PtPdAgMg (Pmmm, No. 47) by PET-OMAD-S (machine-learned potential) -> K0 139 GPa
K₂Li₂SnTe₄ (C222, No. 21) by PBEsol -> K0 12 GPa
LaCoP (I4₁md, No. 109) by PBEsol -> K0 124 GPa
Hg₂Pd₃ (C2/m, No. 12) by r2SCAN -> K0 135 GPa
CaCu₂Al (R3̄m, No. 166) by PET-OMAD-S (machine-learned potential) -> K0 55 GPa
LiBaSb (P6̄m2, No. 187) by rev-vdW-DF2 -> K0 30 GPa
BSi₂As (I4̄2d, No. 122) by SOGGA -> K0 115 GPa
CaMg2Au3 (P4/mmm) by PET-OMat-S (machine-learned potential) -> K0 65 GPa